Computed values

Br₈V₃ (R-3m, rhombohedral)
functional: r2SCAN+U+rVV10
mean Bader charge (V): 1.53 e
mean Bader charge (Br): -0.57 e

BiCaNa (P-62m, hexagonal)
functional: HSE06
theoretical least direct gap: 0.74 eV
theoretical band gap with spin-orbit coupling: 0.27 eV
theoretical least direct gap with spin-orbit coupling: 0.27 eV

BaNiSi₃ (I4mm, tetragonal)
functional: r2SCAN
formation energy: -0.36 eV/atom

Se₂V (Cmce, orthorhombic)
functional: r2SCAN+rVV10
net magnetic moment: 0.00 μB/atom

BiBr₁₂La₇ (R-3m, rhombohedral)
functional: r2SCAN+rVV10
wavelength (dip in reflectance): 610 nm
reflectance (dip in reflectance): 13 %

BaIn3Ge (I4mm)
functional: r2SCAN
formation energy: -0.43 eV/atom

Br₆RbRuTl (P312, trigonal)
functional: r2SCAN+rVV10
nearest neighbours (Ru–Br): 2.50 Å
nearest neighbours (Tl–Br): 2.86 Å
nearest neighbours (Rb–Br): 3.36 Å

Ga₃PdZr₃ (C2/m, monoclinic)
functional: r2SCAN
bulk modulus: 131 GPa